DFT results

Si4SeS [P-1] by HSE06 (remark: doubtful: it includes the strain energy of another functional's geometry) -> energy of mixing from Si2Se and Si2S in the Cmcm structure -2.458 meV/atom
Si$_{8}$SeS$_{3}$ [Cm] by r2SCAN (remark: doubtful: it includes the strain energy of another functional's geometry) -> energy of mixing from Si2Se and Si2S in the Cmcm structure -0.028 meV/atom